{"compound": "Fe2(SeO4)3", "space_group": "R-3", "method": "r2SCAN+U", "electrons per atom (filled shells, Fe 3d)": 5.6, "band centre from the valence band top (filled shells, Fe 3d) [eV]": -5.58, "electrons per atom (filled shells, Se 4p)": 1.4, "band centre from the valence band top (filled shells, Se 4p) [eV]": -5.43, "electrons per atom (filled shells, O 2p)": 4.9, "band centre from the valence band top (filled shells, O 2p) [eV]": -2.32}
{"compound": "La2Au3Ge", "space_group": "Fmmm", "method": "r2SCAN", "electrons per atom (filled shells, Ge 4s)": 1.5, "band centre from the Fermi level (filled shells, Ge 4s) [eV]": -8.45, "electrons per atom (filled shells, Ge 4p)": 3.2, "band centre from the Fermi level (filled shells, Ge 4p) [eV]": -2.33}
{"compound": "Zn2Rh2Mo", "space_group": "#65", "method": "r2SCAN", "electrons per atom (filled shells, Mo 4d)": 5.1, "band centre from the Fermi level (filled shells, Mo 4d) [eV]": -2.82, "electrons per atom (filled shells, Rh 4d)": 8.4, "band centre from the Fermi level (filled shells, Rh 4d) [eV]": -2.81, "electrons per atom (filled shells, Zn 3d)": 10, "band centre from the Fermi level (filled shells, Zn 3d) [eV]": -7.31}
{"compound": "Fe2BaP2", "space_group": "#139", "method": "r2SCAN", "electrons per atom (filled shells, Ba 5p)": 6.0, "band centre from the Fermi level (filled shells, Ba 5p) [eV]": -13.93, "electrons per atom (filled shells, Fe 3d)": 6.8, "band centre from the Fermi level (filled shells, Fe 3d) [eV]": -2.78, "electrons per atom (filled shells, P 3p)": 4.3, "band centre from the Fermi level (filled shells, P 3p) [eV]": -3.66}
{"compound": "Ir5Ac2B4", "space_group": "#69", "method": "r2SCAN", "electrons per atom (filled shells, Ac 6d)": 2.2, "band centre from the Fermi level (filled shells, Ac 6d) [eV]": -4.26, "electrons per atom (filled shells, Ac 5f)": 0.6, "band centre from the Fermi level (filled shells, Ac 5f) [eV]": -3.94, "electrons per atom (filled shells, Ir 5d)": 7.7, "band centre from the Fermi level (filled shells, Ir 5d) [eV]": -4.08}
{"compound": "CuNi3La2", "space_group": "#69", "method": "r2SCAN", "electrons per atom (filled shells, Cu 3d)": 9.7, "band centre from the Fermi level (filled shells, Cu 3d) [eV]": -3.31}
{"compound": "Ga10PdLa3", "space_group": "#47", "method": "r2SCAN", "electrons per atom (filled shells, La 5d)": 2.1, "band centre from the Fermi level (filled shells, La 5d) [eV]": -2.19, "electrons per atom (filled shells, La 4f)": 0.1, "band centre from the Fermi level (filled shells, La 4f) [eV]": -1.57, "electrons per atom (filled shells, Pd 4d)": 9.2, "band centre from the Fermi level (filled shells, Pd 4d) [eV]": -4.09}
{"compound": "GaFe3N", "space_group": "#166", "method": "r2SCAN", "electrons per atom (filled shells, N 2p)": 4.3, "band centre from the Fermi level (filled shells, N 2p) [eV]": -7.22}
{"compound": "Ta6Nb3Mo", "space_group": "P21/m", "method": "r2SCAN", "electrons per atom (filled shells, Ta 5d)": 4.0, "band centre from the Fermi level (filled shells, Ta 5d) [eV]": -1.77, "electrons per atom (filled shells, Nb 4d)": 4.3, "band centre from the Fermi level (filled shells, Nb 4d) [eV]": -1.72, "electrons per atom (filled shells, Mo 4d)": 5.3, "band centre from the Fermi level (filled shells, Mo 4d) [eV]": -1.98}
{"compound": "YRh2Ge", "space_group": "I4/mmm", "method": "r2SCAN", "electrons per atom (filled shells, Ge 4p)": 2.7, "band centre from the Fermi level (filled shells, Ge 4p) [eV]": -3.87}
{"compound": "Bi2La6AsTe3", "space_group": "#12", "method": "r2SCAN+rVV10", "electrons per atom (filled shells, La 5d)": 2.1, "electrons per atom (filled shells, La 4f)": 0.2, "band centre from the Fermi level (filled shells, La 4f) [eV]": -2.04, "electrons per atom (filled shells, Bi 6s)": 1.5, "band centre from the Fermi level (filled shells, Bi 6s) [eV]": -10.86, "electrons per atom (filled shells, Bi 6p)": 3.7}
{"compound": "AgCa", "space_group": "#221", "method": "r2SCAN", "electrons per atom (filled shells, Ag 4d)": 9.9, "band centre from the Fermi level (filled shells, Ag 4d) [eV]": -5.05}
{"compound": "ZnCoCm2O6", "space_group": "#148", "method": "r2SCAN+U", "electrons per atom (filled shells, Cm 5f)": 7.1, "band centre from the valence band top (filled shells, Cm 5f) [eV]": -0.86, "electrons per atom (filled shells, O 2p)": 4.9, "band centre from the valence band top (filled shells, O 2p) [eV]": -2.68}
{"compound": "La7Co2In2", "space_group": "Cmmm", "method": "r2SCAN", "electrons per atom (filled shells, La 5d)": 2.2, "band centre from the Fermi level (filled shells, La 5d) [eV]": -1.38, "electrons per atom (filled shells, La 4f)": 0.2, "band centre from the Fermi level (filled shells, La 4f) [eV]": -1.18, "electrons per atom (filled shells, Co 3d)": 7.9, "band centre from the Fermi level (filled shells, Co 3d) [eV]": -1.63}
{"compound": "Mn2Sc2GeSiC", "space_group": "#8", "method": "r2SCAN", "electrons per atom (filled shells, Sc 3d)": 1.9, "band centre from the Fermi level (filled shells, Sc 3d) [eV]": -2.54, "electrons per atom (filled shells, Mn 3d)": 5.8, "band centre from the Fermi level (filled shells, Mn 3d) [eV]": -2.82, "electrons per atom (filled shells, Ge 4s)": 1.4, "band centre from the Fermi level (filled shells, Ge 4s) [eV]": -9.52}
{"compound": "RhNi6Fe", "space_group": "#187", "method": "r2SCAN", "electrons per atom (filled shells, Fe 3d)": 6.6, "band centre from the Fermi level (filled shells, Fe 3d) [eV]": -3.78, "electrons per atom (filled shells, Ni 3d)": 8.8, "band centre from the Fermi level (filled shells, Ni 3d) [eV]": -2.46, "electrons per atom (filled shells, Rh 4d)": 8.3, "band centre from the Fermi level (filled shells, Rh 4d) [eV]": -3.48}